First-principles data

compound & space group & system & functional & remark & result \\
\hline
the aqueous oxidation of the Ge-Ge bond of Ge(OH)F2-GeH3 (a cluster model of germanium) by peracetic acid & - & 3 further explicit waters, etchant at 1 mol/L, an alternative to the lowest path found, multistep oxidation & ωB97M-V/SMD//B3LYP-D4 & this method missed its lab check; probably too high, as this functional overestimates saddles with a long O-O bond; ωB97M-V's barriers for Ge and SiGe are far above those from measured etch rates & maximum Gibbs energy rise from the reactants or any minimum to a later transition state at 25 °C 99.7 kJ mol⁻¹ \\
amorphous In-Ga-Zn oxide (In:Ga:Zn = 3:2:1) & - & O atom (bonded to 2 In and 2 Ga; 2.74 Å from the defect) at interstitial H (charge +1; as a hydroxyl; nearest metals Ga at 2.4 Å, Ga at 2.6 Å, Ga at 2.6 Å, In at 2.6 Å and In at 2.9 Å) & r²SCAN & not checked against measurements; a learned potential made the glass; without the cell's charged background, about 0.2 eV higher per unit of positive charge; with the core hole its sign may differ & O 1s binding energy shift without final-state effects, relative to the O average in the defect-free film 0.59 eV; O 1s binding energy shift in the initial-state approximation, relative to the same atom without the defect 0.20 eV \\
amorphous oxide of In and Zn in the atomic ratio 1:1 & - & Zn atom (with a share of the trapped electrons; neighbours O at 1.95, 1.98 and 2.06 Å; nearest metal In at 2.75 Å; 2.77 Å from the defect) at interstitial H (charge -1; as a hydroxyl; nearest metals Zn at 2.4 Å, Zn at 2.5 Å, Zn at 2.8 Å, Zn at 2.8 Å and Zn at 2.8 Å) & HSE06 ΔSCF on r2SCAN geometries & not checked against measurements; a learned potential made the glass; it may ionize in a larger cell; metals trap two of the electrons, and in HSE06 such forms are almost never as stable as charge +1; without the cell's charged background, about 0.2 eV higher per unit of positive charge & E$_B$(Zn 2p) − ⟨E$_B$(Zn 2p, defect-free film)⟩ -0.24 eV \\
HfO$_4$Zr & Pc & nearest-neighbor V$_\text{O}$–Sc$_\text{Hf}$ pair, at an O site coordinated by 2 Hf and 2 Zr (mean distance 2.19 Å), magnetic moment 1 μB in charge state 0 and 0 μB in charge state -1, metastable configuration in charge state 0 & DD-r2SCAN & such values missed their lab check & vertical emission energy for recombination of a conduction band electron with the defect in charge state 0 0.91 eV; E$_{abs}$ for electron photoemission to the conduction band from q = -1 (vertical) 2.78 eV \\
Zn$_2$SnO$_4$ (P$_{4122}$) containing 7.7×10²⁰ cm⁻³ substitutional H on O sites (1.56% site fraction) & - & neutral dopants in a periodic supercell, site with 3 Zn and 1 Sn neighbours, lattice fixed at the undoped host's r2SCAN values, site symmetry 1, without spin-orbit coupling & r²SCAN & not checked against measurements & zone-folding-corrected Fermi velocity ratio v$_F$(doped)/v$_F$(undoped band) 0.84; unfolded spectral weight at the Fermi level 86 %; H character of the band at the Fermi surface 0.6 %; projected weight of the undoped band on the atom to be replaced, at the Fermi surface 0.8 % \\
amorphous In-Ga-Zn-O (In:Ga:Zn = 1:4:1) & - & O atom (bonded to 1 In, 1 Ga and 1 Zn; 2.55 Å from the defect) at interstitial H (charge +1; as a hydroxyl; nearest metals Ga at 2.3 Å, Zn at 2.4 Å, Zn at 2.4 Å, Ga at 2.7 Å and Ga at 3.0 Å) & r²SCAN & such values missed their lab check; a learned potential made the glass & C_Q(¹⁷O) 5.51 MHz; η$_Q$ 0.73 \\
Ru(tmm)(CO)$_3$(ads) → Ru(CO)$_3$(ads) + tmm(ads) on H-precovered (11.8 per nm²) Ru(10-15) & - & 1.69 nm² cell, tmm: trimethylenemethane & RPBE//rev-vdW-DF2 & - & transition-state energy referenced to the vapor-phase reactant 0.49 eV \\
m-O$_2$Zr & - & Tc$_\text{Zr}$ center, charge -1, spin 1, about C1 symmetry, nucleus: O with 2 Zr at 2.00 to 2.13 Å and 1 Tc at 2.02 Å, 2.02 Å from the atom with the most spin & r2SCAN on HSE06 geometries & - & quadrupolar coupling constant χ of oxygen-17 -2.32 MHz; integrated spin magnetization in the atom's Voronoi volume 0.040 electrons \\
amorphous In-Ga oxide (In:Ga = 1:2) & - & O atom (bonded to 2 In and 1 Ga at 1.89 to 2.17 Å), defect-free, quenched sample 6 & HSE06 on r2SCAN geometries & such values missed their lab check; a learned potential made the glass & C_Q(¹⁷O) 5.41 MHz \\
(001)-oriented polar orthorhombic HfO$_2$ (space group Pca2_1) between short-circuited (110)-oriented molybdenum electrodes & - & 8 cation planes thick, bcc Mo strained to fit the film, abrupt single-domain model, polarization counted from cubic fluorite, with 1/2 N added for each outermost cation at its top interface, polarized toward the top interface & TASK on r2SCAN+rVV10 geometries & not checked against measurements & n-type Schottky barrier shift at the top interface with respect to the stoichiometric case -0.56 eV \\
bilayer of a-ZrO$_2$ on top of a-Al$_2$O$_3$ & - & Zr atom (bonded to 4 O at 1.96 to 2.12 Å; 2.0 Å from the defect's centre; 0.7 Å into the amorphous ZrO2 from the interface) at an O vacancy (charge 0; 1.1 Å into the amorphous Al2O3 from the interface) in a stack & HSE06 ΔSCF & atoms' shifts narrowly missed their lab check; one small model of the interface & Zr 3d BE shift (reference: mean peak position inside the amorphous ZrO$_2$, defect absent) -0.93 eV \\
amorphous In-Ga-Zn-O (In:Ga:Zn = 2:1:3) & - & Ga atom (bonded to 5 O; 2.95 Å from the defect) at interstitial H (charge -1; as H on metal; nearest metals Zn at 1.6 Å, In at 1.9 Å, Zn at 2.4 Å, Zn at 2.5 Å and Ga at 2.9 Å) & HSE06 on r2SCAN geometries & such values missed their lab check; a learned potential made the glass; usually not the lowest form at this charge & ⁷¹Ga NMR quadrupolar coupling parameter C_Q 17.9 MHz \\